Simulation summary

Task: estimate the HSE06+D3 result for Cr5Ga in C2/m.
Answer: highest magnetic moment on any atom 3.09 μ_B and magnetisation μ_0M 0.00 T